Calculated properties

| Crystal | System | Functional | Remark | Harmonic wavenumber [cm-1] |
|---|---|---|---|---|
| OH-terminated monoclinic HfO2(001) (7.6 bridging OH nm⁻²) | band of the Mo-O stretch of O bonded to Hf and Mo (one mode per cell) at the reacting site before the step O-H* + O-MoO2Cl* → (O)2MoO2* + HCl (earlier: MoO2Cl2 binds at O-H and loses Cl as HCl), cell area 1.1 nm² | rev-vdW-DF2 | such values missed their lab check in r2SCAN+rVV10 | 847 |